amorphous Al₂O₃ with 7.2 × 10¹⁴ F atoms/cm², etch step HBr(g) → Br (on 1 Al) + H (on 1 O), with the surface's O-Al and O-Al parted (HBr splitting its H-Br bond, starting over Al and O), computational cell spanning 1.11 nm² in the surface plane | HSE06-D3(BJ)//r²SCAN+rVV10 (remark: not checked against measurements; one patch of a glass that a learned potential made; other bonds change too; the surface is metastable, as it has a lower form) | E_product,min − E_reactants for the same dissociation, product bonding not necessarily as written -1.55 eV
bare p(2×2)-reconstructed Si₀.₅Ge₀.₅(100) with buckled dimers, etch step CCl4(g) → CCl2 (near the surface, with no covalent bond to it) + Cl (on 1 Ge) + Cl (on 1 Si) (CCl4 breaking its C-Cl bond), computational cell spanning 1.22 nm² in the surface plane | r²SCAN+rVV10 (remark: not checked against measurements; one random arrangement of the alloy) | E_product,min − E_reactants for the same dissociation, product bonding not necessarily as written -3.64 eV
bare (100) facet of NiO, etch step SOCl2(g) → Cl (on 1 Ni) + SOCl (on 2 Ni and 1 O), with the surface's Ni-O parted (SOCl2 breaking its S-Cl bond), simulation cell with a 1.38 nm² cross-section parallel to the surface | HSE06-D3(BJ)//r²SCAN+rVV10 (remark: not checked against measurements; no Hubbard U; other bonds change too) | E(lowest product found) − E(separated reactants) for the same dissociation (product bonding may differ from the equation) -1.71 eV
adsorbate-free m-HfO₂(001), etch step *HfF2 + HF(g) → *HfF2-F + H (on 1 O), where F is shared with Hf (HF splitting its H-F bond; once the site has reacted with 2 HF), simulation cell with a 1.06 nm² cross-section parallel to the surface | ωB97M-V//r²SCAN+rVV10 (remark: not checked against measurements; other bonds change too; the surface is metastable, as it has a lower form) | E(lowest product found) − E(separated reactants) for the same dissociation (product bonding may differ from the equation) -1.72 eV